Computed values

crystal	space group	case	functional	remark	result
amorphous In-Zn oxide (In:Zn = 1:2)	-	O atom (bonded to 1 In and 3 Zn; 3.92 Å from the defect) at interstitial H (charge +1; as a hydroxyl; nearest metals Zn at 2.4 Å, Zn at 2.6 Å, Zn at 2.6 Å, Zn at 2.6 Å and Zn at 2.7 Å)	HSE06 on r2SCAN geometries	such values missed their lab check; a learned potential made the glass; the structure isn't a minimum in HSE06	quadrupole coupling C_Q of ¹⁷O 3.18 MHz
clean amorphous InGaZnO4	-	surface O atom (bonded to 2 Ga, and to Si of the adsorbate; 0.4 Å below the adsorbate-free surface's top heavy atom) beside reacted SiMe3Cl (split into C3H9Si (on O) and Cl (on Zn)), adsorbed at a surface density of 0.86 × 10¹⁴ per cm²	r2SCAN on r2SCAN+rVV10 geometries	one small patch, and a learned potential made the glass; other products may be lower	Bader charge of O (ground state) -1.44 e; Bader charge of O (with the core hole, counting its charge) -0.87 e
bare W(110) slab	-	MoCl5 adsorbed on a full inhibitor layer of acetic acid (bound by AcOH → C2H3O2* + ½ H2; 7.4 per nm²), A = 1.48 nm² per cell	transition-state theory on r2SCAN+rVV10	not checked against measurements; each molecule is taken to wait as the bound ion; the adsorbed precursor is ionized, so this holds only at about one per cell; with estimated vibrations	Arrhenius activation energy of molecular desorption (400 °C) 1.69 eV; log10 of the prefactor of molecular desorption in s⁻¹ (400 °C) 16.8; log10 of the rate constant of molecular desorption in s⁻¹ (250 °C) 0.5; log10 of the rate constant of molecular desorption in s⁻¹ (400 °C) 4.2; log10 of the rate constant of molecular desorption in s⁻¹ (550 °C) 6.5
amorphous In-Ga oxide (In:Ga = 3:1)	-	O atom (bonded to 1 In and 2 Ga; 3.84 Å from the defect) at interstitial H (charge -1; as a hydroxyl; nearest metals Ga at 2.4 Å, Ga at 2.5 Å, In at 2.7 Å, Ga at 2.8 Å and In at 3.0 Å)	r²SCAN	such values missed their lab check; a learned potential made the glass; it may ionize in a larger cell; metals trap two of the electrons, and in HSE06 such forms are almost never as stable as charge +1; includes a lasting rearrangement of the glass	quadrupole coupling C_Q of ¹⁷O 5.99 MHz; field-gradient asymmetry η 0.19
argutite (GeO2)	-	Vac_O-Vac_Ge, charge -1, spin 1/2, about Cs symmetry, nucleus: O with 2 Ge at 1.90 to 1.91 Å, with the most spin	DD-PBE0 on HSE06 geometries	-	isotropic ¹⁷O hyperfine coupling a -50.6 MHz; axial ¹⁷O hyperfine coupling b (A∥ = a + 2b) -133 MHz; quadrupole coupling eQVzz/h of ¹⁷O -13.4 MHz; net spin on the atom (in its Voronoi cell) 0.891 electrons
pristine TiN(100)	-	reaction Mo(PhEt)2 → C16H19Mo* + H* (by C-H scission, on the surface's metal atoms; Mo(PhEt)2 = bis(ethylbenzene)molybdenum) at a full inhibitor layer of aniline (bound by aniline → C6H6N* + ½ H2; 4.5 per nm²), surface cell area 1.78 nm², p = 10 Pa	transition-state theory on r2SCAN+rVV10	not checked against measurements; a structure isn't fully relaxed; from a constrained structure, not a true saddle; with estimated vibrations	Arrhenius activation energy of the reaction from the adsorbed state (250 °C) 4.28 eV; log10 of the prefactor of the reaction from the adsorbed state in s⁻¹ (250 °C) 12.8; log10 of the rate constant of the reaction from the adsorbed state in s⁻¹ (250 °C) -28.4; log10 of the reaction probability per collision (250 °C) -41.3
InP	F-43m	Sc substituting for In at an intrinsic stacking fault (ISF) on (111), defect charge 0, its bulk site taken as zero	HSE06 on r2SCAN geometries (VASP)	not checked against measurements	site energy (0.4 Å from the fault's middle towards the cation face, in hexagonal stacking) -0.053 eV; site energy (3.0 Å from the fault's middle towards the anion face, in hexagonal stacking) -0.035 eV
gaseous SnBr2⁺	-	doublet, cation of: tin dibromide	ωB97X-D3(BJ)	-	Sn-Br distance (center to ligand) 2.398 Å; Br-Sn-Br angle 120 degrees
CN surface species on tetragonal MoSi2(110) with Mo and Si in the outermost layer	-	-	r2SCAN+rVV10//rev-vdW-DF2	the same calculation in rev-vdW-DF2 missed its lab check	formation energy (against CH4(g), NH3(g) and H2(g)) 2.46 eV
Si3Ge (P-4m2) with a substitutional C concentration of 2.5×10²⁰/cm³ (0.694% of Si lattice sites)	-	ordered alloy, periodic array of neutral dopants, site beside 4 Si, at the undoped r2SCAN lattice, site symmetry -42m, no spin-orbit coupling	LAK on r2SCAN geometries	not checked against measurements; another form is close in energy, and other methods may prefer it	shift of the valence band edge on doping (aligned at the host's cores) 0.001 eV; spectral weight kept by the valence band edge 98 %; share of the valence band edge on C 0.4 %; shift of the conduction band edge on doping (aligned at the host's cores) -0.008 eV; spectral weight kept by the conduction band edge 99 %; share of the conduction band edge on C 0.0 %
TaF + F channel of gas-phase TaF2 dissociation	-	-	CCSD(T)//ωB97X-D3(BJ)	not checked against measurements; a ground state's spin is unsure; spin-contaminated	bond dissociation energy at 0 K 6.45 eV
β-Si3N4(0001) with 6.0 NH2 and 6.0 NH per nm²	-	Cl atom (bonded to Ge; Cl-Ge 2.19 Å; one of 2 alike) of intact adsorbed GeCl4, coverage 0.67 per nm²	PBEsol ΔSCF on r2SCAN+rVV10 geometries	its lab check passed, but had no case like this; a bond of the surface opens	core-level Cl 2p3/2 binding energy (from the vacuum level of the adsorbate-free surface, calibrated to one measured line) 202.60 eV
gaseous YH	-	name: yttrium monohydride	CCSD(T)//ωB97X-D3(BJ)	not checked against measurements	vertical ionization energy 6.41 eV; adiabatic ionization energy 6.41 eV; adiabatic electron affinity 0.29 eV; anion vertical detachment energy 0.31 eV
vacancy-compensated Er-doped Pca2₁ HfO2, Er on 6.25% of cation sites and vacancies on 1.56% of O sites	-	(111) growth plane, -2% biaxial strain, disorder represented by a single quasi-random Hf30Er2O63 supercell	r²SCAN	not checked against measurements	mean static permittivity (at fixed strain) 20.5; static permittivity normal to the film (at fixed strain) 21.7; mean optical permittivity 4.66; static permittivity along the long axis a (at fixed strain) 18.2; static permittivity along b (at fixed strain) 21.7; static permittivity along the polar axis c (at fixed strain) 21.7
initially bare NiO(100), after replacing 0.7 O per nm² by 2 Cl each	-	reaction O(surface) + Cl2(g) → 2 Cl(surface) + 1/2 O2(g), 1.38 nm² cell	rev-vdW-DF2//r2SCAN+rVV10	not checked against measurements	mean reaction energy (from zero up to this coverage) -0.78 eV
Ni/1H-WSe2 monolayer with one upper-face Se monovacancy (one Ni atom, no substrate)	-	-	HSE06+rVV10 on r2SCAN+rVV10 geometries	the same calculation in r2SCAN+rVV10 missed its lab check	binding energy (at its deepest site, against the free atom, positive if bound) 3.60 eV; energy relative to an adatom on the pristine sheet (at its deepest site) -1.81 eV
reaction Ru(OH)4(g) + e⁻ → Ru(OH)3(g) + OH⁺(g) + 2e⁻	-	-	ωB97M-V//ωB97X-D3(BJ)	not checked against measurements	thermochemical threshold energy at 0 K 15.77 eV
a Si dangling bond (backed by two Si and one O) near the interface of SiO2 on Si(001)	-	1.2 Å into the Si from interface 1, total charge 0, reaction: Si• + NH3 → Si-NH2 + H	HISS	one path at one site in one model; the released atom ends up bonded, not free; an end point may not be fully relaxed; more than one step, with one saddle converged; the path dips below its end; not checked against measurements	reverse barrier 0.58 eV
gallium-doped ZrO2, monoclinic P21/c polymorph, 12.5% cation-site substitution, 3.12% of O sites vacant as compensation	-	Zr28Ga4O62 SQS supercell, one configuration, matched to the polar phase's (111) plane at -2% biaxial strain, own lowest-energy orientation	r2SCAN+rVV10	the monoclinic phase is strongly distorted	mean Born effective charge of Ga 3.43 e; mean Born effective charge of Zr 5.26 e; mean Born effective charge of O -2.60 e
amorphous HfO2 surface with an OH density of 6.7 nm⁻²	-	reaction AlMe3 → AlMe2* + Me* (AlMe3 = trimethylaluminium), surface cell area 1.19 nm², p = 10 Pa	transition-state theory on HSE06-D3(BJ)//r2SCAN+rVV10	r2SCAN+rVV10 missed its lab check on sticking probabilities; one patch of a glass that a learned potential made; the product can fall back, so it assumes a further step that takes 1 s; with estimated vibrations	log10 of the net rate per site in s⁻¹, ignoring competing reactions (150 °C) -0.2; log10 of the net rate per site in s⁻¹, ignoring competing reactions (250 °C) -0.2; log10 of the net rate per site in s⁻¹, ignoring competing reactions (350 °C) -1.1; log10 of the net rate per site in s⁻¹, ignoring competing reactions (450 °C) -3.0
(110) face of silicon in which every outermost atom carries one hydrogen atom	-	reaction Si-H* + Si2H6 → Si-SiH3* + SiH4, A = 1.25 nm² per cell	ωB97M-V//r2SCAN+rVV10 with a CCSD(T) cluster correction	r2SCAN+rVV10 missed its lab check on barriers	transition-state energy (relative to the separated reactants) 2.45 eV
aqueous oxidation of the Si-Si bond of SiH(SiH3)2-SiH3 (a cluster model of silicon) by H2O2 with H3O⁺	-	3 more explicit waters, c(etchant) = 1 mol/L, etchant preassembled, oxidation in one step	PBE0-D3(BJ)/SMD//B3LYP-D4	this method missed its lab check	Gibbs energy barrier at 25 °C (largest rise from the reactants or any minimum reached first) 125.0 kJ/mol; log10 of the Eyring rate per bond in s⁻¹ (25 °C, 1 mol/L of preassociated etchant) -9.1
Lu-doped wurtzite AlN with Lu on 8.33% of cation sites	-	(0001) growth plane, -1% biaxial strain, disorder represented by a single quasi-random Al44Lu4N48 supercell	r2SCAN+rVV10	-	mean Born effective charge of Al (perpendicular to c) 2.55 e; mean Born effective charge of Al (along c) 2.70 e; mean Born effective charge of Lu (perpendicular to c) 2.83 e; mean Born effective charge of Lu (along c) 3.04 e; mean Born effective charge of N (perpendicular to c) -2.58 e; mean Born effective charge of N (along c) -2.72 e
In-Ga-Zn oxide (amorphous, 1:3:6 metal atomic ratio)	-	O atom (bonded to 1 Ga and 3 Zn; 3.15 Å from the defect) at interstitial H (charge -1; as a hydroxyl; nearest metals Zn at 2.5 Å, Zn at 2.5 Å, Zn at 2.6 Å, Zn at 2.8 Å and Zn at 3.0 Å)	HSE06 on r2SCAN geometries	such values missed their lab check; a learned potential made the glass; it may ionize in a larger cell; metals trap two of the electrons, and in HSE06 such forms are almost never as stable as charge +1; the sign means little, as η is near 1	quadrupole coupling C_Q of ¹⁷O 2.85 MHz